Cr2MnZnN (space group Amm2) was studied in r2SCAN, where its average net Bader charge per Cr atom equals 0.80 e, its average net Bader charge per Mn atom equals 0.72 e, its average net Bader charge per Zn atom equals -0.60 e and its average net Bader charge per N atom equals -1.72 e.
Within r2SCAN+rVV10, Ba4RhAgZn2 (space group P-6m2) is found to have an average net Bader charge per Ba atom of 0.79 e, an average net Bader charge per Rh atom of -1.35 e, an average net Bader charge per Ag atom of -0.98 e and an average net Bader charge per Zn atom of -0.41 e.
Ti2Ni4GaAl (space group P4/mmm) was studied in r2SCAN, where its average net Bader charge per Ti atom equals 1.41 e, its average net Bader charge per Ni atom equals -1.11 e, its average net Bader charge per Ga atom equals -0.02 e and its average net Bader charge per Al atom equals 1.62 e.
Within r2SCAN, Mn5As (space group Cmmm) is found to have an average net Bader charge per Mn atom of 0.23 e and an average net Bader charge per As atom of -1.14 e.
Within r2SCAN, La2CuAl (space group P21/m) is found to have an average net Bader charge per La atom of 1.07 e, an average net Bader charge per Cu atom of -1.86 e and an average net Bader charge per Al atom of -0.27 e.
ThRh2Ge2 (space group I4/mmm) was studied in r2SCAN, where its average net Bader charge per Th atom equals 1.84 e, its average net Bader charge per Rh atom equals -0.68 e and its average net Bader charge per Ge atom equals -0.24 e.
K4AgPu3O12 (space group C2/m) was studied in r2SCAN+U, where its average net Bader charge per K atom equals 0.87 e, its average net Bader charge per Ag atom equals 0.81 e, its average net Bader charge per Pu atom equals 2.70 e and its average net Bader charge per O atom equals -1.03 e.
CaScAsO (space group Pmma) was studied in r2SCAN, where its average net Bader charge per Ca atom equals 1.49 e, its average net Bader charge per Sc atom equals 1.82 e, its average net Bader charge per As atom equals -1.86 e and its average net Bader charge per O atom equals -1.45 e.
Within r2SCAN, AgIn3Sn2 (space group Cmmm) is found to have an average net Bader charge per Ag atom of -0.29 e, an average net Bader charge per In atom of 0.13 e and an average net Bader charge per Sn atom of -0.05 e.
Within r2SCAN+U, CsUNpO6 (space group Imma) is found to have an average net Bader charge per Cs atom of 0.93 e, an average net Bader charge per U atom of 3.05 e, an average net Bader charge per Np atom of 2.76 e and an average net Bader charge per O atom of -1.12 e.
Within r2SCAN, HfTi5Al3 (space group P63/mcm) is found to have an average net Bader charge per Hf atom of 0.51 e, an average net Bader charge per Ti atom of 0.70 e and an average net Bader charge per Al atom of -1.34 e.
Sr2Cu(PO4)2 (space group C2/m) was studied in r2SCAN, where its average net Bader charge per Sr atom equals 1.70 e, its average net Bader charge per Cu atom equals 1.24 e, its average net Bader charge per P atom equals 3.86 e and its average net Bader charge per O atom equals -1.54 e.
LaMgAg4Zn2 (space group R-3m) was studied in r2SCAN, where its average net Bader charge per La atom equals 1.55 e, its average net Bader charge per Mg atom equals 1.56 e, its average net Bader charge per Ag atom equals -0.80 e and its average net Bader charge per Zn atom equals 0.04 e.
Within r2SCAN, NdCo2B2 (space group I4/mmm) is found to have an average net Bader charge per Nd atom of 1.59 e, an average net Bader charge per Co atom of -0.18 e and an average net Bader charge per B atom of -0.62 e.
Within r2SCAN, Ca2MgSnN (space group P4/mmm) is found to have an average net Bader charge per Ca atom of 1.37 e, an average net Bader charge per Mg atom of 1.58 e, an average net Bader charge per Sn atom of -2.08 e and an average net Bader charge per N atom of -2.24 e.
Within r2SCAN, Ba2NiPdZn6 (space group Fm-3m) is found to have an average net Bader charge per Ba atom of 1.21 e, an average net Bader charge per Ni atom of -0.70 e, an average net Bader charge per Pd atom of -1.05 e and an average net Bader charge per Zn atom of -0.11 e.